DFT results

Within GGA-PBE, the (110) face of Bi1 I4 Li1 in Imma, #74 (t_film = 6.3 Å) is found to have an electron affinity (EA) of 4.06 eV.
Within PBE+D3(BJ), a two-dimensional (2D) nanosheet of magnesium thioaluminate (MgAl2S4) in R-3m, #166 (1-layer-thick film) is found to have an electron affinity (EA) of 3.17 eV.
Within PBE0@PBE, the (0001) face of Ba3 Ga1 N3 in P63/m, #176 (t_film = 11.4 Å) is found to have an electron affinity (EA) of 1.67 eV.
The (11-20) face of Hg1 Se1 Te1 Zn1 in P3m1, #156 (t_film = 8.5 Å) was studied in LDA, where its electron affinity (EA) equals 3.95 eV.